Task: estimate the HSE06-D3(BJ)//r²SCAN+rVV10 result for the reaction SiH2Cl2(g) → SiH2Cl* + Cl* (dissociative adsorption) at two top atoms that face each other across a trough (bare Si and bare Si) on otherwise H-terminated Si(110) (periodic surface cell, 1.25 nm²) (remark: not checked against measurements).
Answer: adsorption energy before reaction (negative if bound) -0.44 eV and reaction energy (from the separated reactants to the product) -2.54 eV

Q: What does PBEsol on HSE06 geometries give for a pair made of Be at the Si position and an interstitial F atom in 4H-silicon carbide (4H polytype, charge 0, spin 1/2, on the hexagonal site of Si, about Cs symmetry, nucleus: Si with 4 C at 1.88 to 1.89 Å, 4.54 Å from the atom with the most spin)?
A: The net spin on the atom (in its Voronoi cell) is 0.009 electrons.

Task: estimate the HSE06 ΔSCF on r²SCAN geometries result for Zn on Ga's site next to interstitial H in CuAu-I ordered InGaAs2 [P-4m2] (In and Ga in alternate (001) planes (the real alloy is mostly random), charge 0, atom: As with 1 Zn at 2.39 Å, 1 Ga at 2.45 Å and 2 In at 2.61 Å, 2.4 Å from the defect) (remark: such values missed their lab check; one k-point can split like atoms by about 0.3 eV).
Answer: core-level As 3d binding-energy shift (relative to the perfect crystal) -0.20 eV

Q: What does HSE06 on r²SCAN geometries give for an O atom (bonded to 1 Ga and 2 Zn; 3.15 Å from the defect) at an O vacancy (charge 0; the missing O was bonded to 3 Ga; nearest metals Ga at 1.6 Å, Ga at 1.7 Å, Ga at 2.4 Å, Zn at 3.0 Å and Zn at 3.4 Å) in a-GaZnO (Ga:Zn = 1:1) (remark: such values missed their lab check; a learned potential made the glass)?
A: The quadrupole coupling C_Q of ¹⁷O is 5.07 MHz.

Q: What does r2SCAN give for beryllium selenide (BeSe) [F-43m, no. 216] (under (111)[-1-12] shear, all other stress components relaxed)?
A: The true shear stress (at 21% shear strain) is 11.5 GPa, the true shear stress (at 24.5% shear strain) is 13.2 GPa, the true shear stress (at 28% shear strain) is 14.2 GPa, the true shear stress (at 29.8% shear strain) is 14.3 GPa, the true shear stress (at 30.6% shear strain) is 14.1 GPa and the true shear stress (at 31.5% shear strain) is 12.8 GPa.

Task: estimate the PBEsol ΔSCF on HSE06+D3(BJ) geometries result for an O atom (bonded to 3 Hf at 1.99 to 2.08 Å; 4.4 Å from the defect's centre; 4.1 Å into the amorphous HfO2 from the other interface) at an O vacancy (charge 0; 6.2 Å into the amorphous HfO2 from the interface) in a stack of amorphous HfO2 on monolayer WS2 (remark: atoms' shifts narrowly missed their lab check; one small model of the interface).
Answer: core-level O 1s binding-energy shift (relative to the mean line inside the amorphous HfO2 without the defect) -0.23 eV, initial-state part of the O 1s shift (relative to the mean line inside the amorphous HfO2 without the defect) -0.31 eV and final-state (screening) part of the O 1s shift (relative to the mean line inside the amorphous HfO2 without the defect) 0.08 eV

Task: estimate the PBEsol on rescaled r²SCAN geometries result for a free-standing 0.83 nm thick (101) film of Al3Zr [I4/mmm] (D023 structure, 17 atomic layers, both faces Al-terminated and cut 0.49 Å above the next Al layer, 300 K, current along [010]) (remark: not checked against measurements).
Answer: ballistic conductance per width (Fermi level shifted by -0.2 eV) 4.56 G₀/nm, ballistic conductance per width (Fermi level shifted by -0.1 eV) 3.91 G₀/nm, ballistic conductance per width (Fermi level shifted by +0.1 eV) 4.43 G₀/nm and ballistic conductance per width (Fermi level shifted by +0.2 eV) 4.38 G₀/nm

Q: What does optB88-vdW//rev-vdW-DF2 give for the reaction AlCl3* → AlCl2* + Cl* on Al/Ni-terminated NiAl(110) precovered with 3.0 (EtCp) per nm² (1.64 nm² cell) (remark: the same calculation in rev-vdW-DF2 missed its lab check on clean surfaces' barriers; it binds differently on the clean surface; the clean surface's cell may differ in width)?
A: The energy of the transition state less that on the clean surface, both relative to the gas is 0.37 eV.

Task: estimate the rev-vdW-DF2 result for an ordered monolayer of the carboxylic acid C12H25NO2 (R-COOH → RCOO* + ½ H2, R = 11-aminoundecyl) on adsorbate-free Cu(100) surface (Γ = 4.51 molecules nm⁻², 2/cell) (remark: this kind of calculation missed its lab check).
Answer: monolayer thickness (from the uncoated surface's top atom to the molecules', not counting H) 15.1 Å

Q: What does PBE0-D3(BJ) on r²SCAN+rVV10 geometries give for the reaction Si-N + HBr → Si-Br + H-N of one molecule with one Si-N bond in amorphous SiBCN with 8% H (modelled as Si28B24N54C8H10) (at one 1.69 Å bond picked as typical, with the attacked Si bonded to 3 N and 1 C, and the leaving N to 1 H and 2 Si at angles of 110° and 123° to the bond) (remark: the glass is a bond-switching model; this glass's gap and easiest reactions may be those of defects)?
A: The calculated gap of the cell at Γ (before the molecule comes) is 4.30 eV.

Task: estimate the PBEsol result for Ni on a Si site at the Si-terminated NiSi2(111)/O-terminated α-quartz SiO2(0001) coincidence interface (1 antisite/0.88 nm², 7:4 surface-cell match, twist angle 19.1°, strain in SiO2 of 2.4% and 2.4%) (remark: the same calculation in r2SCAN missed its lab check; an idealized interface, with no sites tried inside the SiO2; the partner has distorted; a lower, rearranged form isn't counted; the conductor would break within itself first; the bare oxygen-rich face may have a lower form).
Answer: Rice-Wang change in the work of separation per antisite atom (negative if embrittling) (antisite atom on the NiSi2 fracture surface) -0.66 eV

Q: What does optB86b-vdW give for the MgBr2 (top)/GaSe (bottom) bilayer with antiparallel alignment and AbbA CbA stacking (stacking order: bottom → top, anions: uppercase, in-plane lattices: strained to match) (remark: not checked against measurements)?
A: The electrostatic potential step (vacuum above minus below) is 134.3 mV, the interlayer shear mode of rigid layers is 14.2 cm-1 and the interlayer breathing mode of rigid layers is 28.1 cm-1.

Q: What does LC-ωPBE-D3(BJ)/SMD//B3LYP-D4 give for acid hydrolysis of the In–O bond in the In2O3 cluster model In(OH)2(H2O)-OIn(OH)2(H2O) by aqueous H3O⁺ (3 extra explicit H2O, [etchant] = 1 M, hydrolysis pathway) (remark: this method missed its lab check; the metal has fewer neighbors than in many solids, so may react far more easily than its film; the metal may hold too few waters; ωB97M-V's barriers on metals are below measured ones; forms with a further bridge, which can be much lower, were left out)?
A: The Gibbs energy barrier at 25 °C (largest rise from the reactants or any minimum reached first) is 44.5 kJ/mol and the log10 of the Eyring rate per bond in s⁻¹ (25 °C, 1 mol/L of etchant) is 5.0.

Task: estimate the LC-ωPBE-D3(BJ)/SMD//B3LYP-D4 with no outer waters result for the aqueous equilibrium [Ti(H2O)6]³⁺ + C2O4²⁻ ⇌ [Ti(C2O4)(H2O)4]⁺ + 2 H2O (ligand, in any protonation state: oxalate) (remark: the same calculation in ωB97M-V/SMD missed its lab check; the method's mean absolute error on like measurements is 10.4 log units).
Answer: log10 of the binding constant at 25 °C 23.9

Task: estimate the LDA result for wurtzite GaN with Ca on 16.7% of the cation sites and Zr on 16.7% of the cation sites ((0001) film at 0% biaxial strain, one quasi-random Ga32Ca8Zr8N48 cell, single domain) (remark: not checked against measurements).
Answer: piezoelectric constant e33 1.63 C/m², piezoelectric constant e31 -0.64 C/m², piezoelectric constant e15 -0.33 C/m² and piezoelectric constant e31,f of a clamped film -1.54 C/m²

Q: What does harmonic transition-state theory on optB88-vdW//rev-vdW-DF2 give for the reaction SiH2Cl2* → SiH2Cl* + Cl* on Si-terminated PtSi(011) (axes b < a < c) precovered with 6.3 Cl per nm² (cell cross-section 1.58 nm^2) (remark: the same calculation in rev-vdW-DF2 missed its lab check on clean surfaces' barriers; the surface itself rearranges; the barrier may be too high, as the path starts above the reactants' lowest state; the layer rearranges into a higher form than its reference, and a lower one may exist)?
A: The log10 of the forward rate constant in s⁻¹ (200 °C) is -12.6, the log10 of the forward rate constant in s⁻¹ (300 °C) is -8.4 and the log10 of the forward rate constant in s⁻¹ (400 °C) is -5.4.